At the r2SCAN+rVV10 level, BaGdCuSe3 in Cmcm shows a mean Bader basin volume (Ba) of 26.6 Å³, a mean Bader basin volume (Gd) of 16.9 Å³, a mean Bader basin volume (Cu) of 14.7 Å³ and a mean Bader basin volume (Se) of 32.2 Å³.
According to r²SCAN, HoH3 in P-3c1 has an electrons per atom (filled shells, Ho 5d) of 2.0, a band centre from the Fermi level (filled shells, Ho 5d) of -3.88 eV, an electrons per atom (filled shells, H 1s) of 1.2 and a band centre from the Fermi level (filled shells, H 1s) of -4.17 eV.
At the r²SCAN level, GaOF in P21/c shows an electrons per atom (filled shells, Ga 4s) of 0.5, a band centre from the valence band top (filled shells, Ga 4s) of -5.59 eV, an electrons per atom (filled shells, Ga 4p) of 0.7, a band centre from the valence band top (filled shells, Ga 4p) of -3.44 eV, an electrons per atom (filled shells, O 2p) of 5.0 and a band centre from the valence band top (filled shells, O 2p) of -1.74 eV.
At the r²SCAN level, YSnGe in Cmcm shows a field gradient Vzz (Y) of -1.64 ×10²¹ V/m², a field gradient's asymmetry (Y) of 0.94, a field gradient Vzz (Sn) of -17.7 ×10²¹ V/m², a field gradient's asymmetry (Sn) of 0.17, a field gradient Vzz (Ge) of -10.6 ×10²¹ V/m² and a field gradient's asymmetry (Ge) of 0.60.
According to r²SCAN, TiW5 in Cmmm has a nearest neighbours (W–W) of 2.73 Å and a nearest neighbours (Ti–W) of 2.74 Å.
According to r2SCAN+rVV10, YbGeBr4 in P2/m has a hole density of states mass of 30 m_e, an effective density of valence states at 300 K of 4.2e+21 per cm³ and a distance to the next valence band of 0.00 eV.
At the r²SCAN level, Ca3InO in P63/mmc shows a mean Bader basin volume (Ca) of 15.4 Å³, a mean Bader basin volume (In) of 58.1 Å³ and a mean Bader basin volume (O) of 15.3 Å³.
At the r2SCAN+U level, Ba3CoO5 in I4/mcm shows a bulk over shear modulus of 2.03, a longitudinal sound speed of 4.66 km/s, a transverse sound speed of 2.54 km/s, a mean sound speed of 2.84 km/s, a Debye temperature of 327 K and a minimum lattice thermal conductivity of 0.81 W/(m K).